First-principles data

Calculations on a (100)-oriented slab of BaNi₂Si (film thickness ~10 Å) with r2SCAN yield a calculated band gap of 0.00 eV.
With PET-OMat-S (machine-learned potential), we obtain for substitutional Bi on the Sn site in La₃SnO₃ in C2/m, No. 12 (sublattice concentration 1/4) a substitution energy of -0.54 eV.
Calculations on a neutral Co-on-In antisite in InCoF₆ in R3̄, No. 148 (32 atoms per supercell) with LDA+U yield a net spin moment of the cell of 19.99 μB and a largest spin moment on one atom of 3.196 μB.
Calculations on BaMgGe in P4/nmm, No. 129 with PET-OMAD-S (machine-learned potential) yield an elastic constant C44 of 17.35 GPa, a Poisson's ratio (Hill average) of 0.216, a longitudinal speed of sound in a polycrystal of 3.651 km/s, a transverse speed of sound in a polycrystal of 2.197 km/s and an elastic Debye temperature of 238.5 K.
With r2SCAN, we obtain for Sr₂HgGe(110) in Fm3̄m, No. 225 (slab thickness = 10.9 Å) an ionization energy of 2.86 eV.
Calculations on AuCu₂Zn(100) in I4/mmm, No. 139 (slab thickness = 7.5 Å) with PBEsol+D3 (remark: doubtful: it includes the strain energy of another functional's geometry) yield a surface energy of 2.11 J/m2.
Calculations on substitutional Hf on the Sc site (site 2 of 2) in Sc₆GeSe₂S₃ in C2/m, No. 12 (sublattice concentration 1/18) with r2SCAN yield a lattice constant a of 6.543 Å, a lattice constant b of 11.34 Å, a lattice constant c of 6.550 Å, a mean distance from the doped site to its 6 nearest neighbours of 2.668 Å and a change in volume per atom of -0.196 %.
Calculations on Sn substituting for Al (next to 7 Ag and 5 Al) in Ag5Al7 in P2/m (1 in 14) with LDA yield a density of states within about 0.4 eV of the Fermi level of 0.325 states/eV per atom.